Simulation summary

| Formula | System | Theory | Remark | Result |
|---|---|---|---|---|
| Au(110) contact to monolayer SnS | - | r2SCAN+rVV10 with HSE06 band edges | this method failed a lab check: a barrier's change between two contacts, against spectra | electron barrier 0.936 eV; hole barrier 1.202 eV |
| LiZn(111)/BaMg₂As₂(0001) Schottky contact | - | r2SCAN+rVV10 with HSE06 band edges | this method failed a lab check: a barrier's change between two metals on one substrate | electron barrier 0.10 eV; hole barrier 1.47 eV |
| Cr(111)/rhombohedral Al₂O₃(0001) Schottky contact | - | r2SCAN+rVV10 with HSE06 band edges | this method failed a lab check: a barrier's change between two metals on one substrate | electron barrier 3.11 eV; hole barrier 5.08 eV |
| Si(111)/WB interface | - | r2SCAN with HSE06 band edges | this method failed its lab check | electron barrier 0.70 eV; hole barrier 0.42 eV |
| Ca(111)/KBr(001) stack | - | r2SCAN+rVV10 with HSE06 band edges | - | electron barrier 0.80 eV |
| GaN(000-1)/Zr₂Cu interface | - | r2SCAN with HSE06 band edges | this method failed its lab check | electron barrier 0.32 eV; hole barrier 2.83 eV |
| O-terminated diamond(110)/Sc₃In interface | - | r2SCAN with HSE06 band edges | this method failed its lab check | electron barrier 3.39 eV; hole barrier 1.90 eV |
| InAlAs₂(110)/Hf₃Ge₂ interface | - | r2SCAN with HSE06 band edges | this method failed its lab check | electron barrier 0.62 eV; hole barrier 0.74 eV |
| LaMg(100)/tetragonal PbTiO₃(100) Schottky contact | - | r2SCAN+rVV10 with HSE06 band edges | this method failed a lab check: a barrier's change between two metals on one substrate | electron barrier 0.18 eV; hole barrier 2.68 eV |
| Si(001)/Ta₂Si interface, with interfacial Li | - | r2SCAN with HSE06 band edges | this method failed its lab check | electron barrier 0.31 eV; hole barrier 0.81 eV |
| Si(111)/Fe₅Si₃ interface, with interfacial P | - | r2SCAN with HSE06 band edges | this method failed its lab check | electron barrier 0.38 eV; hole barrier 0.74 eV |
| Ir(111)/AlN(11−20) stack | - | r2SCAN+rVV10 with HSE06 band edges | - | electron barrier 3.23 eV |
| MnPt(110)/MnSe(100) Schottky contact | - | r2SCAN+rVV10 with HSE06 band edges | this method failed a lab check: a barrier's change between two metals on one substrate | electron barrier 1.41 eV; hole barrier 0.78 eV |
| MgB₂(10-10)/BaAu₂O₄(112) Schottky contact | - | r2SCAN+rVV10 with HSE06 band edges | this method failed a lab check: a barrier's change between two metals on one substrate | electron barrier 1.16 eV; hole barrier 1.84 eV |
| RuB2 on BeTe(001) | - | r2SCAN with HSE06 band edges | this method failed its lab check | electron barrier 1.63 eV; hole barrier 0.78 eV |
| ScGe on SiGe(001) | - | r2SCAN with HSE06 band edges | - | electron barrier 0.51 eV; hole barrier 0.52 eV |
| C substituting for As at the Al(001)/GaAs(001) interface, As-terminated | 1.56×10¹⁴ per cm² | DFT-HSE06 | an idealized interface; the same calculation in r2SCAN failed its lab check on Si and Ge | electron barrier 0.90 eV; hole barrier 0.45 eV |
| InAlAs₂(001)/Hf₅Si₃ interface | - | r2SCAN with HSE06 band edges | this method failed its lab check | electron barrier 0.68 eV; hole barrier 0.68 eV |
| I4/mcm Ta5Ge3(110) on F-43m AlSb(110) | - | r2SCAN+rVV10 with HSE06 band edges | this method failed a lab check: a barrier's change between two metals on one substrate | electron barrier 0.92 eV; hole barrier 0.63 eV |
| Ru(10-11) contact to monolayer phosphorene | - | r2SCAN+rVV10 with HSE06 band edges | the sheet didn't stay whole; this method failed a lab check: a barrier's change between two contacts, against spectra | electron barrier 0.543 eV; hole barrier 0.974 eV |
| AlN(0001)/ErZn₁₂ interface | - | r2SCAN with HSE06 band edges | this method failed its lab check; 4f levels left out | electron barrier 2.24 eV; hole barrier 3.37 eV |
| Fm-3m Co(110) on Pnnm PtO2(010) | - | r2SCAN+rVV10 with HSE06 band edges | this method failed a lab check: a barrier's change between two metals on one substrate | electron barrier 1.02 eV; hole barrier 1.09 eV |
| β-Ga₂O₃(010)/Ta₂Si interface | - | r2SCAN with HSE06 band edges | this method failed its lab check | electron barrier 0.67 eV; hole barrier 3.51 eV |
| InGaP₂(001)/Mo₃Si interface | - | r2SCAN with HSE06 band edges | this method failed a lab check: a barrier's change between two contacts on one III–V crystal; this method failed a lab check: a barrier's change between two nitrides or other such compounds on Si or Ge | electron barrier 0.78 eV; hole barrier 0.96 eV |